DFT results

Crystal	Space group	Method	Total magnetic moment per atom [μB per atom]
CaLa6ThC10	P2/m	PBEsol	0.00